First-principles data

Q: What does RPBE//rev-vdW-DF2 give for the reaction CH3C(CH2)CHC(CH3)CH2O* → CH3C(CH)CHC(CH3)CH2O* + H* on Ru(0001)?
A: The energy barrier for the surface reaction from the adsorbed initial state is 0.34 eV.